Calculated properties

Crystal	Symmetry	Case	Functional	Result
NbSb6O12	R-3	on the lattice of NbBi6O12	HSE	density of states within about 0.4 eV of the Fermi level 0.294 states/eV per atom
Ta2Mn2FeAl	Cmcm	-	GGA-PBEsol	density of states within about 0.4 eV of the Fermi level 0.898 states/eV per atom; spin polarisation near the Fermi level 36.78 %; shear modulus (Hill average) 116.6 GPa; Young's modulus (Hill average) 299.8 GPa; largest spin moment on one atom 1.492 μB; Poisson's ratio (Hill average) 0.285
Sc6CuTeSe	P-6	-	GGA-PBEsol	density of states within about 0.4 eV of the Fermi level 1.117 states/eV per atom
Y2Zn17	R-3m	-1.2% (0001) biaxial strain	GGA-PBEsol	density of states within about 0.4 eV of the Fermi level 0.233 states/eV per atom; energy relative to the unstrained cell 3.846 meV/atom; mean in-plane stress, positive in tension -2.831 GPa
TaCoTe5	Cmcm	-	DFT-LDA	density of states within about 0.4 eV of the Fermi level 0.646 states/eV per atom
Sc5MnPd4	P4/mmm	spins alternating (001) planes	r²SCAN	density of states within about 0.4 eV of the Fermi level 0.764 states/eV per atom
UPt2In	I4/mmm	+2% biaxial strain in the (001) plane	r²SCAN	density of states within about 0.4 eV of the Fermi level 0.921 states/eV per atom; largest spin moment on one atom 2.219 μB; energy relative to the unstrained cell 7.635 meV/atom; mean in-plane stress, positive in tension 3.064 GPa
Sc5Ge3	P63/mcm	[1-100] axis strained uniaxially by +2.4%	MS1	density of states within about 0.4 eV of the Fermi level 0.585 states/eV per atom